DFT results

YAu2GaAl (P4/nmm) by DFT-LDA (remark: doubtful: it includes the strain energy of another functional's geometry) -> E<sub>f</sub> -0.74 eV atom⁻¹
BIn<sub>3</sub>N<sub>4</sub> (P-6m2) by DFT (PBEsol) -> E<sub>f</sub> 0.47 eV atom⁻¹
AlGaSe<sub>3</sub>TeZn (P1) by SevenNet-l3i5 (machine-learned potential) -> E<sub>f</sub> -0.66 eV atom⁻¹
CaMoSe4 (I41/a) by rMS-RPBEl (remark: doubtful: it includes the strain energy of another functional's geometry) -> E<sub>f</sub> -0.59 eV atom⁻¹
Cd<sub>4</sub>S<sub>7</sub>Sn<sub>3</sub> (Imm2) by GAM (remark: doubtful: it includes the strain energy of another functional's geometry) -> E<sub>f</sub> -0.29 eV atom⁻¹
Au<sub>8</sub>Sn<sub>3</sub> (C2/m) by DFT-LDA (remark: doubtful: it includes the strain energy of another functional's geometry) -> E<sub>f</sub> -0.08 eV atom⁻¹
As<sub>4</sub>Br<sub>2</sub>O<sub>6</sub>Sr (I4/mmm) by BEEF-vdW -> E<sub>f</sub> -1.15 eV atom⁻¹
Co<sub>3</sub>GeSi<sub>2</sub>Ti<sub>3</sub> (P-6) by rSCAN (remark: doubtful: it includes the strain energy of another functional's geometry) -> E<sub>f</sub> -0.70 eV atom⁻¹